Computed values

| crystal | symmetry | case | functional | remark | result |
|---|---|---|---|---|---|
| W₃Ta | Immm, No. 71 | - | r2SCAN | without LO-TO splitting | highest zone-center phonon 219 cm⁻¹ |
| VCaOSe₂ | C2/m, No. 12 | - | r2SCAN | - | volume 18.2 Å³ per atom |
| SmKTe₂ | R3̄m, No. 166 | n-type carriers | HSE06 | - | Seebeck coefficient at 300 K (doping 1e+18 per cm³) -523 μV/K; Seebeck coefficient at 300 K (doping 1e+19 per cm³) -326 μV/K; Seebeck coefficient at 300 K (doping 1e+20 per cm³) -146 μV/K; Seebeck coefficient at 300 K (doping 1e+21 per cm³) -42 μV/K |
| 413 MAX phase Ti₄AlN₃ | - | - | HSE06 + spin-orbit coupling | - | undoped Seebeck coefficient with scattering by density of states (300 K) -21 μV/K; undoped Seebeck coefficient with scattering by density of states (600 K) -27 μV/K; undoped Seebeck coefficient with scattering by density of states (900 K) -26 μV/K |
| La2MnAgAs2O2 | P-4m2 | - | r2SCAN | - | formation energy -2.01 eV per atom |
| ZnK₂Br₄ | P2₁, No. 4 | - | r2SCAN+rVV10 | - | isochoric specific heat at 298 K 0.367 J/(g K) |
| CdAsP | I2₁2₁2₁, No. 24 | holes in the valence band | HSE06 + spin-orbit coupling | - | Seebeck coefficient at 600 K (doping 1e+18 per cm³) 605 μV/K; Seebeck coefficient at 600 K (doping 1e+19 per cm³) 408 μV/K; Seebeck coefficient at 600 K (doping 1e+20 per cm³) 217 μV/K; Seebeck coefficient at 600 K (doping 1e+21 per cm³) 67 μV/K |
| CaCuF4 | I4/mcm | at 300 K | r2SCAN | - | cubic forces at classical thermal displacements percent of harmonic 20; four phonon percent of heat carrying phonons scattering 10; tunnelling percent of conductivity 9 |
| GaInCu₂Te₂Se₂ | C2, No. 5 | holes in the valence band | r2SCAN + spin-orbit coupling | The undoped crystal's own electrons and holes change the coefficient by 10 μV/K or more up to 10¹⁹ per cm³ at 600 K and up to 10¹⁹ at 900 K, and the second set's often at heavier doping and lower temperature too. Those values, of which some even have their sign reversed, hang on the gap, and on giving electrons and holes the same relaxation time. r2SCAN usually makes a gap too narrow. HSE06 gives these bands a gap of 0.84 eV | Seebeck coefficient at 300 K (doping 1e+18 per cm³) 430 μV/K; Seebeck coefficient at 300 K (doping 1e+19 per cm³) 252 μV/K; Seebeck coefficient at 300 K (doping 1e+20 per cm³) 117 μV/K; Seebeck coefficient at 300 K (doping 1e+21 per cm³) 50 μV/K |
| ErHCl | R3̄m, No. 166 | - | HSE06 | - | undoped Seebeck coefficient (300 K) -22 μV/K; undoped Seebeck coefficient (600 K) -30 μV/K; undoped Seebeck coefficient (900 K) -33 μV/K |
| chalcopyrite CaGeN₂ | - | - | r2SCAN | signs depend on the cell's orientation | Pockels coefficient (r63) -3.21 pm/V; Pockels coefficient (r41) -1.79 pm/V |
| V₂Mg₂CuO₈ | P2₁/c, No. 14 | at 300 kelvin | r2SCAN | - | frequency below which heat is carried (50%) 69 cm-1; frequency below which heat is carried (90%) 212 cm-1 |